At the HSE06 hybrid DFT level, In substituting for Al near the a-Al2O3/a-InGaZnO4 interface (0.2 Å into the amorphous InGaZnO4 from interface 1, at a site bonded to 5 O) (remark: one site in one model; a metastable level; involves a charge at which the stack's own anions bond to each other; this method missed its lab check) shows an ε(+2/+1) − E_VBM, a-InGaZnO4 of 1.70 eV, an E_c − E(+2/+1), amorphous InGaZnO4 of 0.92 eV, an ε(+2/+1) − E_VBM, a-Al2O3 of 1.31 eV and an E_c − E(+2/+1), amorphous Al2O3 of 4.13 eV.